Calculated properties

According to r2SCAN+rVV10, SbOBr in C2/m, monoclinic has a Sb 5s electron count per atom (filled states) of 1.7, an occupied Sb 5s band centre relative to the VBM of -6.68 eV, a Sb 5p electron count per atom (filled states) of 1.6, an occupied Sb 5p band centre relative to the VBM of -3.46 eV, an O 2p electron count per atom (filled states) of 5.0 and an occupied O 2p band centre relative to the VBM of -3.45 eV.

According to r2SCAN+U, La3Al2VO9 in C2/m, monoclinic has a La 5d electron count per atom (filled states) of 1.1, an occupied La 5d band centre relative to the VBM of -4.70 eV, a La 4f electron count per atom (filled states) of 0.2, an occupied La 4f band centre relative to the VBM of -3.63 eV, an Al 3p electron count per atom (filled states) of 0.6 and an occupied Al 3p band centre relative to the VBM of -5.94 eV.

At the DFT-r2SCAN level, Sc4Pd5Pt4 in I4/m, tetragonal shows a Sc 3d electron count per atom (filled states) of 1.7, a centre of gravity of the occupied Sc 3d states with respect to the Fermi energy of -2.92 eV, a Pd 4d electron count per atom (filled states) of 9.3, a centre of gravity of the occupied Pd 4d states with respect to the Fermi energy of -3.31 eV, a Pt 5d electron count per atom (filled states) of 9.0 and a centre of gravity of the occupied Pt 5d states with respect to the Fermi energy of -3.16 eV.

According to DFT-r2SCAN, La2PdPt in Amm2, orthorhombic has a Pt 5d electron count per atom (filled states) of 8.9 and a centre of gravity of the occupied Pt 5d states with respect to the Fermi energy of -3.43 eV.

At the DFT-r2SCAN level, Y3AgCd3Ga2 in P-62m, hexagonal shows a Ga 4s electron count per atom (filled states) of 1.3, a centre of gravity of the occupied Ga 4s states with respect to the Fermi energy of -6.19 eV, a Ga 4p electron count per atom (filled states) of 2.9 and a centre of gravity of the occupied Ga 4p states with respect to the Fermi energy of -1.76 eV.

At the r2SCAN+rVV10 level, KFePuS3 in P2_1/m, monoclinic shows a K 3p electron count per atom (filled states) of 6.0, an occupied K 3p band centre relative to the VBM of -14.26 eV, a Fe 3d electron count per atom (filled states) of 6.4, an occupied Fe 3d band centre relative to the VBM of -3.49 eV, a Pu 6d electron count per atom (filled states) of 2.1 and a Pu 5f electron count per atom (filled states) of 5.3.

According to DFT-r2SCAN, Zr4Co3Ga16 in P4/mmm has a Ga 4p electron count per atom (filled states) of 2.1 and a centre of gravity of the occupied Ga 4p states with respect to the Fermi energy of -4.35 eV.

At the r2SCAN+U level, delafossite CuCrO2 shows a Cu 3d electron count per atom (filled states) of 9.6, an occupied Cu 3d band centre relative to the VBM of -1.59 eV, a Cr 3d electron count per atom (filled states) of 4.1, an occupied Cr 3d band centre relative to the VBM of -3.00 eV, an O 2p electron count per atom (filled states) of 5.1 and an occupied O 2p band centre relative to the VBM of -4.89 eV.

At the DFT-r2SCAN level, Zr4Nb2In3C3 in C2/c, monoclinic shows an In 5p electron count per atom (filled states) of 2.2, a centre of gravity of the occupied In 5p states with respect to the Fermi energy of -2.64 eV, a C 2p electron count per atom (filled states) of 3.2 and a centre of gravity of the occupied C 2p states with respect to the Fermi energy of -3.82 eV.

According to DFT-r2SCAN, Ca2Ag3Zn5 in P-4m2, tetragonal has an Ag 4d electron count per atom (filled states) of 9.9, a centre of gravity of the occupied Ag 4d states with respect to the Fermi energy of -5.06 eV, a Zn 3d electron count per atom (filled states) of 10 and a centre of gravity of the occupied Zn 3d states with respect to the Fermi energy of -7.47 eV.

According to DFT-r2SCAN, L12 Fe3Ga in Pm-3m has a Fe 3d electron count per atom (filled states) of 6.8, a centre of gravity of the occupied Fe 3d states with respect to the Fermi energy of -2.60 eV, a Ga 4s electron count per atom (filled states) of 1.3, a centre of gravity of the occupied Ga 4s states with respect to the Fermi energy of -7.55 eV, a Ga 4p electron count per atom (filled states) of 2.7 and a centre of gravity of the occupied Ga 4p states with respect to the Fermi energy of -3.99 eV.

According to r2SCAN+rVV10, C3H7CdCl2NO2 in Pna2_1, orthorhombic has a N 2p electron count per atom (filled states) of 4.0, an occupied N 2p band centre relative to the VBM of -7.27 eV, a H 1s electron count per atom (filled states) of 0.6, an occupied H 1s band centre relative to the VBM of -5.57 eV, a Cd 4d electron count per atom (filled states) of 10 and an occupied Cd 4d band centre relative to the VBM of -6.30 eV.

According to r2SCAN+rVV10, CsUTaS6 in P312, trigonal has a S 3p electron count per atom (filled states) of 4.4 and an occupied S 3p band centre relative to the VBM of -1.85 eV.

At the r2SCAN+rVV10 level, UAsSe4 in P2/m shows a Se 4p electron count per atom (filled states) of 4.2 and an occupied Se 4p band centre relative to the VBM of -1.90 eV.

According to DFT-r2SCAN, Ru2RhAl3 in Cmmm, orthorhombic has a Ru 4d electron count per atom (filled states) of 7.6, a centre of gravity of the occupied Ru 4d states with respect to the Fermi energy of -2.06 eV, a Rh 4d electron count per atom (filled states) of 8.5, a centre of gravity of the occupied Rh 4d states with respect to the Fermi energy of -2.74 eV, an Al 3p electron count per atom (filled states) of 2.0 and a centre of gravity of the occupied Al 3p states with respect to the Fermi energy of -3.78 eV.

At the DFT-r2SCAN level, Cu2MgIn2S5 in Cm, monoclinic shows a Cu 3d electron count per atom (filled states) of 9.8, an occupied Cu 3d band centre relative to the VBM of -1.71 eV, an In 5s electron count per atom (filled states) of 1.0, an occupied In 5s band centre relative to the VBM of -7.47 eV, an In 5p electron count per atom (filled states) of 1.5 and a S 3p electron count per atom (filled states) of 4.9.

At the DFT-r2SCAN level, Sc4CoPt3 in Pmmm, orthorhombic shows a Sc 3d electron count per atom (filled states) of 1.9, a centre of gravity of the occupied Sc 3d states with respect to the Fermi energy of -2.73 eV, a Co 3d electron count per atom (filled states) of 7.8, a centre of gravity of the occupied Co 3d states with respect to the Fermi energy of -2.13 eV, a Pt 5d electron count per atom (filled states) of 9.0 and a centre of gravity of the occupied Pt 5d states with respect to the Fermi energy of -3.95 eV.

At the DFT-r2SCAN level, Ti3VGe2C2 in P3m1 shows a Ge 4p electron count per atom (filled states) of 2.9, a centre of gravity of the occupied Ge 4p states with respect to the Fermi energy of -3.38 eV, a C 2p electron count per atom (filled states) of 3.3 and a centre of gravity of the occupied C 2p states with respect to the Fermi energy of -3.90 eV.

At the DFT-r2SCAN level, CaEuPd4Tl2 in P-6m2 shows a Tl 6s electron count per atom (filled states) of 1.4, a centre of gravity of the occupied Tl 6s states with respect to the Fermi energy of -7.03 eV, a Tl 6p electron count per atom (filled states) of 2.0 and a centre of gravity of the occupied Tl 6p states with respect to the Fermi energy of -2.68 eV.

According to DFT-r2SCAN, Pd8SbTe2 in C2/m has a Pd 4d electron count per atom (filled states) of 9.4, a centre of gravity of the occupied Pd 4d states with respect to the Fermi energy of -2.94 eV, a Sb 5s electron count per atom (filled states) of 1.6, a centre of gravity of the occupied Sb 5s states with respect to the Fermi energy of -10.29 eV, a Sb 5p electron count per atom (filled states) of 3.1 and a centre of gravity of the occupied Sb 5p states with respect to the Fermi energy of -4.81 eV.

At the DFT-r2SCAN level, Y3Fe in Cmcm, orthorhombic shows an Y 4d electron count per atom (filled states) of 2.1, a centre of gravity of the occupied Y 4d states with respect to the Fermi energy of -1.22 eV, a Fe 3d electron count per atom (filled states) of 6.8 and a centre of gravity of the occupied Fe 3d states with respect to the Fermi energy of -2.11 eV.

At the DFT-r2SCAN level, Co5InAl4 in P4/mmm, tetragonal shows a Co 3d electron count per atom (filled states) of 8.1, a centre of gravity of the occupied Co 3d states with respect to the Fermi energy of -1.86 eV, an In 5s electron count per atom (filled states) of 1.0, a centre of gravity of the occupied In 5s states with respect to the Fermi energy of -7.00 eV, an In 5p electron count per atom (filled states) of 2.4 and a centre of gravity of the occupied In 5p states with respect to the Fermi energy of -4.31 eV.

According to r2SCAN+rVV10, C14H13NOS in P2_1, monoclinic has a C 2p electron count per atom (filled states) of 2.8, an occupied C 2p band centre relative to the VBM of -4.45 eV, a H 1s electron count per atom (filled states) of 0.7, an occupied H 1s band centre relative to the VBM of -5.51 eV, an O 2p electron count per atom (filled states) of 4.7 and an occupied O 2p band centre relative to the VBM of -3.48 eV.

At the DFT-r2SCAN level, Pd5Sb2Se2 in C2/m shows a Se 4p electron count per atom (filled states) of 4.4 and a centre of gravity of the occupied Se 4p states with respect to the Fermi energy of -3.87 eV.